Relaxed structures from a DFT study of CO2 adsorbed on bare Al(111)

They can include metastable forms and reference structures, such as a clean host or a free molecule. Learned potentials proposed many of the starting structures, and made any amorphous part.

A slab (Al64CO2), relaxed in r2SCAN+rVV10 with the first 32 atoms held:
67
Lattice="11.281 0 0 -5.6405 9.7697 0 0 0 24" pbc="T T F"
Al 0 1.628 5
Al 2.82 1.628 5
Al 5.641 1.628 5
Al 8.461 1.628 5
Al -1.41 4.071 5
Al 1.41 4.071 5
Al 4.23 4.071 5
Al 7.051 4.071 5
Al -2.82 6.513 5
Al 0 6.513 5
Al 2.82 6.513 5
Al 5.641 6.513 5
Al -4.23 8.956 5
Al -1.41 8.956 5
Al 1.41 8.956 5
Al 4.23 8.956 5
Al 1.41 0.814 7.303
Al 4.23 0.814 7.303
Al 7.051 0.814 7.303
Al 9.871 0.814 7.303
Al 0 3.257 7.303
Al 2.82 3.257 7.303
Al 5.641 3.257 7.303
Al 8.461 3.257 7.303
Al -1.41 5.699 7.303
Al 1.41 5.699 7.303
Al 4.23 5.699 7.303
Al 7.051 5.699 7.303
Al -2.82 8.141 7.303
Al 0 8.141 7.303
Al 2.82 8.141 7.303
Al 5.641 8.141 7.303
Al 2.807 0.008 9.624
Al 5.627 0.008 9.624
Al 8.447 0.008 9.624
Al 11.268 0.008 9.624
Al 1.397 2.449 9.624
Al 4.217 2.449 9.624
Al 7.038 2.449 9.623
Al 9.858 2.449 9.624
Al -0.013 4.891 9.62
Al 2.808 4.891 9.62
Al 5.627 4.892 9.623
Al 8.447 4.892 9.622
Al -1.425 7.336 9.619
Al 1.397 7.336 9.619
Al 4.219 7.336 9.618
Al 7.038 7.335 9.623
Al -0.019 6.523 11.938
Al 2.803 6.523 11.938
Al -0.019 1.638 11.953
Al 2.802 1.638 11.954
Al 5.622 1.638 11.954
Al 8.442 1.638 11.953
Al -1.428 4.08 11.951
Al 1.391 4.08 11.951
Al 4.212 4.08 11.953
Al 7.032 4.08 11.952
Al -2.838 6.523 11.952
Al 5.622 6.522 11.952
Al -4.249 8.965 11.954
Al -1.429 8.965 11.953
Al 1.392 8.964 11.954
Al 4.212 8.965 11.952
O 0.253 6.245 15.463
C 1.414 6.285 15.466
O 2.574 6.326 15.474

A slab (Al64CO2), relaxed in r2SCAN+rVV10 with the first 32 atoms held:
67
Lattice="11.281 0 0 -5.6405 9.7697 0 0 0 24" pbc="T T F"
Al 0 1.628 5
Al 2.82 1.628 5
Al 5.641 1.628 5
Al 8.461 1.628 5
Al -1.41 4.071 5
Al 1.41 4.071 5
Al 4.23 4.071 5
Al 7.051 4.071 5
Al -2.82 6.513 5
Al 0 6.513 5
Al 2.82 6.513 5
Al 5.641 6.513 5
Al -4.23 8.956 5
Al -1.41 8.956 5
Al 1.41 8.956 5
Al 4.23 8.956 5
Al 1.41 0.814 7.303
Al 4.23 0.814 7.303
Al 7.051 0.814 7.303
Al 9.871 0.814 7.303
Al 0 3.257 7.303
Al 2.82 3.257 7.303
Al 5.641 3.257 7.303
Al 8.461 3.257 7.303
Al -1.41 5.699 7.303
Al 1.41 5.699 7.303
Al 4.23 5.699 7.303
Al 7.051 5.699 7.303
Al -2.82 8.141 7.303
Al 0 8.141 7.303
Al 2.82 8.141 7.303
Al 5.641 8.141 7.303
Al -0.004 0.016 9.615
Al -1.407 2.441 9.628
Al 1.394 2.439 9.614
Al 4.205 2.448 9.6
Al 7.055 2.444 9.602
Al 0.007 4.881 9.612
Al 2.819 4.874 9.599
Al 5.625 4.894 9.605
Al 8.462 4.881 9.603
Al 1.423 7.32 9.611
Al 4.24 7.334 9.599
Al 7.033 7.348 9.601
Al -1.412 7.354 9.625
Al -2.806 9.762 9.63
Al -0.024 9.759 9.625
Al 2.828 9.766 9.612
Al 2.781 1.676 11.907
Al 5.625 1.662 11.866
Al 4.217 4.064 11.931
Al 7.042 4.076 11.92
Al -2.857 6.511 11.867
Al 2.854 6.494 11.889
Al 5.64 6.53 11.931
Al -4.29 8.967 11.91
Al 8.448 1.635 11.951
Al -0.038 1.651 11.951
Al -1.422 4.079 11.952
Al 1.392 4.079 11.963
Al -0.009 6.462 11.957
Al 1.451 8.99 11.957
Al 4.215 8.968 11.963
Al -1.491 9.004 12.225
O 0.044 8.117 12.726
C -2.133 9.396 14.119
O -2.531 9.64 15.163

A slab (Al64CO2), relaxed in rev-vdW-DF2 with the first 32 atoms held:
67
Lattice="11.4311 0 0 -5.7155 9.8996 0 0 0 24.3192" pbc="T T F"
Al 0 1.65 5.066
Al 2.857 1.65 5.066
Al 5.716 1.65 5.066
Al 8.573 1.65 5.066
Al -1.429 4.125 5.066
Al 1.429 4.125 5.066
Al 4.286 4.125 5.066
Al 7.145 4.125 5.066
Al -2.857 6.6 5.066
Al 0 6.6 5.066
Al 2.857 6.6 5.066
Al 5.716 6.6 5.066
Al -4.286 9.075 5.066
Al -1.429 9.075 5.066
Al 1.429 9.075 5.066
Al 4.286 9.075 5.066
Al 1.429 0.825 7.4
Al 4.286 0.825 7.4
Al 7.145 0.825 7.4
Al 10.002 0.825 7.4
Al 0 3.3 7.4
Al 2.858 3.3 7.4
Al 5.716 3.3 7.4
Al 8.573 3.3 7.4
Al -1.429 5.775 7.4
Al 1.429 5.775 7.4
Al 4.286 5.775 7.4
Al 7.145 5.775 7.4
Al -2.857 8.249 7.4
Al 0 8.249 7.4
Al 2.858 8.249 7.4
Al 5.716 8.249 7.4
Al 11.424 0.004 9.734
Al 1.428 2.469 9.71
Al 4.294 2.474 9.701
Al 7.164 2.467 9.733
Al 0.01 4.943 9.726
Al 2.872 4.949 9.704
Al 5.736 4.961 9.707
Al -4.268 7.44 9.735
Al 4.3 7.438 9.726
Al -2.853 9.896 9.71
Al -1.419 2.463 9.759
Al -2.836 4.962 9.751
Al 1.402 7.421 9.845
Al 2.847 9.878 9.751
Al -1.373 7.449 9.893
Al -0.013 9.856 9.857
Al 2.845 1.712 12.036
Al 5.739 1.716 12.029
Al 4.333 4.13 12.038
Al 2.933 6.566 12.035
Al -0.019 1.615 12.099
Al -1.437 4.049 12.137
Al 1.493 4.045 12.055
Al 7.182 4.136 12.082
Al -2.817 6.597 12.101
Al 5.766 6.602 12.061
Al 4.291 9.048 12.126
Al -4.334 9.072 12.08
Al 8.575 1.631 12.153
Al 1.521 9.127 12.241
Al 0.07 6.295 12.306
Al -1.616 9.257 12.276
C 0.209 8.357 13.641
O 0.266 7.094 13.977
O -0.87 9.014 13.971

A slab (Al64CO2), relaxed in vdW-DF2 with the first 32 atoms held:
67
Lattice="11.5698 0 0 -5.7849 10.0198 0 0 0 24.6144" pbc="T T F"
Al 0 1.67 5.128
Al 2.892 1.67 5.128
Al 5.785 1.67 5.128
Al 8.678 1.67 5.128
Al -1.446 4.175 5.128
Al 1.446 4.175 5.128
Al 4.338 4.175 5.128
Al 7.231 4.175 5.128
Al -2.892 6.68 5.128
Al 0 6.68 5.128
Al 2.892 6.68 5.128
Al 5.785 6.68 5.128
Al -4.338 9.185 5.128
Al -1.446 9.185 5.128
Al 1.446 9.185 5.128
Al 4.338 9.185 5.128
Al 1.446 0.835 7.49
Al 4.338 0.835 7.49
Al 7.231 0.835 7.49
Al 10.124 0.835 7.49
Al 0 3.34 7.49
Al 2.892 3.34 7.49
Al 5.785 3.34 7.49
Al 8.678 3.34 7.49
Al -1.446 5.845 7.49
Al 1.446 5.845 7.49
Al 4.338 5.845 7.49
Al 7.231 5.845 7.49
Al -2.892 8.349 7.49
Al 0 8.349 7.49
Al 2.892 8.349 7.49
Al 5.785 8.349 7.49
Al -0.002 0.036 9.835
Al 2.82 0.074 9.766
Al 4.304 2.522 9.782
Al 1.409 2.565 9.841
Al 2.929 5.031 9.783
Al 5.821 4.996 9.789
Al -4.33 7.502 9.78
Al 4.397 7.522 9.803
Al 7.234 2.453 9.864
Al 8.722 4.91 9.871
Al -0.022 5.066 9.894
Al -1.466 7.544 9.919
Al -0.054 9.96 9.929
Al 2.897 9.982 9.859
Al 1.415 7.511 9.992
Al -1.426 2.507 10.055
Al 5.727 1.681 12.125
Al 4.489 4.133 12.14
Al 3.182 6.568 12.137
Al 5.983 6.593 12.136
Al -4.314 9.172 12.121
Al 2.788 1.811 12.175
Al 1.537 4.236 12.162
Al -2.816 6.53 12.155
Al 7.396 4.017 12.284
Al 4.517 9.037 12.258
Al -1.654 9.453 12.276
Al 8.522 1.346 12.361
Al -0.06 1.558 12.392
Al 1.774 8.863 12.504
Al -0.583 5.48 13.322
C 0.266 8.114 13.736
Al -1.804 3.156 13.835
O -0.901 8.696 13.803
O 0.342 6.885 14.168

A slab (Al64CO2), relaxed in rev-vdW-DF2 with the first 32 atoms held:
67
Lattice="11.4311 0 0 -5.7155 9.8996 0 0 0 24.3192" pbc="T T F"
Al 0 1.65 5.066
Al 2.857 1.65 5.066
Al 5.716 1.65 5.066
Al 8.573 1.65 5.066
Al -1.429 4.125 5.066
Al 1.429 4.125 5.066
Al 4.286 4.125 5.066
Al 7.145 4.125 5.066
Al -2.857 6.6 5.066
Al 0 6.6 5.066
Al 2.857 6.6 5.066
Al 5.716 6.6 5.066
Al -4.286 9.075 5.066
Al -1.429 9.075 5.066
Al 1.429 9.075 5.066
Al 4.286 9.075 5.066
Al 1.429 0.825 7.4
Al 4.286 0.825 7.4
Al 7.145 0.825 7.4
Al 10.002 0.825 7.4
Al 0 3.3 7.4
Al 2.858 3.3 7.4
Al 5.716 3.3 7.4
Al 8.573 3.3 7.4
Al -1.429 5.775 7.4
Al 1.429 5.775 7.4
Al 4.286 5.775 7.4
Al 7.145 5.775 7.4
Al -2.857 8.249 7.4
Al 0 8.249 7.4
Al 2.858 8.249 7.4
Al 5.716 8.249 7.4
Al 0.007 0.013 9.739
Al 1.422 2.462 9.739
Al 4.272 2.473 9.729
Al 7.162 2.472 9.74
Al -2.847 4.936 9.74
Al 0.018 4.931 9.738
Al 2.87 4.927 9.725
Al 5.71 4.952 9.739
Al -4.293 7.438 9.729
Al -1.421 7.449 9.747
Al 1.459 7.407 9.734
Al 4.312 7.425 9.725
Al -2.833 9.885 9.747
Al -0.017 9.88 9.746
Al 2.882 9.893 9.738
Al -1.416 2.467 9.767
Al 5.714 1.661 12.025
Al -2.869 6.594 12.025
Al 2.906 6.571 12.039
Al 8.575 1.646 12.135
Al -0.029 1.666 12.12
Al 2.832 1.682 12.061
Al -1.425 4.125 12.135
Al 1.427 4.119 12.129
Al 4.295 4.101 12.097
Al 7.158 4.116 12.105
Al 0.008 6.529 12.107
Al 5.739 6.603 12.097
Al -4.329 9.079 12.059
Al 1.493 9.103 12.106
Al 4.29 9.079 12.129
Al -1.508 9.119 12.4
O 0.053 8.218 12.852
C -2.159 9.482 14.306
O -2.558 9.704 15.364

A slab (Al64CO2), relaxed in vdW-DF2 with the first 32 atoms held:
67
Lattice="11.5698 0 0 -5.7849 10.0198 0 0 0 24.6144" pbc="T T F"
Al 0 1.67 5.128
Al 2.892 1.67 5.128
Al 5.785 1.67 5.128
Al 8.678 1.67 5.128
Al -1.446 4.175 5.128
Al 1.446 4.175 5.128
Al 4.338 4.175 5.128
Al 7.231 4.175 5.128
Al -2.892 6.68 5.128
Al 0 6.68 5.128
Al 2.892 6.68 5.128
Al 5.785 6.68 5.128
Al -4.338 9.185 5.128
Al -1.446 9.185 5.128
Al 1.446 9.185 5.128
Al 4.338 9.185 5.128
Al 1.446 0.835 7.49
Al 4.338 0.835 7.49
Al 7.231 0.835 7.49
Al 10.124 0.835 7.49
Al 0 3.34 7.49
Al 2.892 3.34 7.49
Al 5.785 3.34 7.49
Al 8.678 3.34 7.49
Al -1.446 5.845 7.49
Al 1.446 5.845 7.49
Al 4.338 5.845 7.49
Al 7.231 5.845 7.49
Al -2.892 8.349 7.49
Al 0 8.349 7.49
Al 2.892 8.349 7.49
Al 5.785 8.349 7.49
Al 0.012 0.007 9.847
Al 1.446 2.49 9.848
Al 2.915 4.973 9.84
Al -1.433 7.536 9.85
Al 1.49 7.489 9.844
Al 4.381 7.512 9.84
Al -2.867 10.005 9.845
Al -0.012 9.997 9.85
Al -1.433 2.497 9.895
Al 4.333 2.492 9.864
Al 7.257 2.502 9.872
Al -2.878 4.988 9.872
Al 0.025 4.984 9.855
Al 5.788 5.007 9.87
Al -4.332 7.525 9.863
Al 2.927 10.01 9.856
Al 2.9 1.662 12.221
Al 5.804 1.658 12.187
Al 2.955 6.642 12.167
Al -2.874 6.666 12.186
Al -4.332 9.18 12.218
Al 0.006 1.665 12.263
Al 8.71 1.651 12.314
Al 4.371 4.134 12.264
Al 7.273 4.15 12.294
Al -1.414 4.156 12.314
Al 1.46 4.153 12.281
Al 0.011 6.598 12.262
Al 5.835 6.67 12.263
Al 1.52 9.217 12.264
Al 4.362 9.181 12.281
Al -1.554 9.243 12.826
O 0.052 8.318 12.989
C -2.003 9.483 14.846
O -2.45 9.725 15.879
